Computed values

antiparallel bilayer of boron phosphide on WS2 in AbA Ba stacking, stacking notation starts at the bottom, capitals mark anions, common in-plane lattice imposed on the layers
functional: optB86b-vdW
remark: not checked against measurements
calculated energy gap: 0.95 eV

perovskite cell of 8 CaTiO₃ units with 2 of its titanium atoms replaced by hafnium, one SQS realization, zero-stress geometry, s.g. P21
functional: DD-PBE0 on r²SCAN+rVV10 geometries
remark: not checked against measurements
calculated energy gap: 4.17 eV

cation-codoped polar orthorhombic ZrO₂ containing In (12.5% of cation sites) and Ta (12.5% of cation sites), 0 GPa, one Zr₂₄In₄Ta₄O₆₄ quasirandom supercell, spatially uniform +P to −P switching, tetragonal pathway
functional: HSE06 on r²SCAN+rVV10 geometries
calculated energy gap (at the transition state): 5.28 eV

substitutionally doped TiO₂ (α-PbO₂ prototype, 8 formula units) with La occupying 1 of the Ti sites and F occupying 1 of the O sites, lowest-energy config. found, stress σ = 0, s.g. P1
functional: HSE06 on r²SCAN+rVV10 geometries
remark: not checked against measurements; the α-PbO2-type cell is partly reconstructed; the α-PbO2-type cell's phonons weren't tested
calculated energy gap: 4.19 eV

Y-doped wurtzite GaN with Y on 25% of cation sites, zero external stress, single Ga₃₆Y₁₂N₄₈ SQS cell, lowest-lying free (unconstrained) switching path found, 48-f.u. cell
functional: HSE06 on r²SCAN+rVV10 geometries
calculated energy gap (at the transition state): 2.67 eV

P21/c Hf₀.₅Zr₀.₅O₂ with 6.25% of the cations replaced by Y, charge-balanced by O vacancies at 1.56% site concentration, in-plane lattice fixed to the polar phase's (111) plane at +3% biaxial strain, most stable orientation of this phase, one Hf₁₅Zr₁₅Y₂O₆₃ special quasirandom structure
functional: HSE06 on r²SCAN+rVV10 geometries
remark: not checked against measurements
calculated energy gap (counting any defect levels): 5.34 eV

wurtzite Al0.75Sc0.25N with Ge on 12.5% of the cation sites and compensating vacancies on 4.17% of the cation sites, stress-free, one quasi-random Al28Sc12Ge6N48 cell
functional: HSE06 hybrid DFT
remark: this method missed its lab check
calculated energy gap (counting any defect levels): 3.74 eV

antipolar Pbca phase of Hf₀.₅Zr₀.₅O₂ with 18.8% Ti substitution on the cation sublattice, zero stress, one Hf₁₃Zr₁₃Ti₆O₆₄ special quasirandom structure (SQS)
functional: HSE06 on r²SCAN+rVV10 geometries
remark: not checked against measurements
calculated energy gap (counting any defect levels): 4.30 eV

Nb/N co-doped CaTiO₃ perovskite (1 Nb replacing Ti and 1 N replacing O per 8 f.u.), lowest-energy config. found, stress σ = 0, s.g. P1
functional: r²SCAN+rVV10
remark: not checked against measurements
calculated energy gap: 2.39 eV

perovskite cell of 4 SrTiO₃ units with 1 of its titanium atoms replaced by hafnium, P1 phase, epitaxially strained in the (110) plane to match SrRuO₃
functional: r²SCAN+rVV10
remark: not checked against measurements; for one orientation of the dopants
calculated energy gap: 2.65 eV

wurtzite GaN:Ti with 12.5% cation-site substitution and 4.17% of cation sites vacant for charge compensation, zero external stress, single Ga₄₀Ti₆N₄₈ SQS cell, lowest-lying free (unconstrained) switching path found, 48-f.u. cell
functional: HSE06 on r²SCAN+rVV10 geometries
calculated energy gap (at the transition state): 2.66 eV

AlN (wurtzite), B content 16.7% of all cation sites, B in alternate (0001) layers only, σ = 0, Al₄₀B₈N₄₈ supercell
functional: r2SCAN meta-GGA
remark: the same calculation in HSE06 missed its lab check
calculated energy gap (counting any defect levels): 4.18 eV